monoclinic Co₃IrGe₄ in C2/m, No. 12 | HSE12s | volume 14 Å³ per atom
triclinic Cr₂VNb₂N₅ in P1, No. 1, Cm order | PBEsol+DMFT | largest lasting moment of a d shell in the paramagnet 2.678 μB | largest instantaneous moment of a d shell 2.935 μB
triclinic Au₄Ag₃CdIn in P-1, No. 2, P-1 order with 100% unlike pairs | HSEsol | calculated band gap 0.0 eV
tetragonal HfZr₂Cu in P4/mmm, No. 123 | WC | calculated band gap 0.0 eV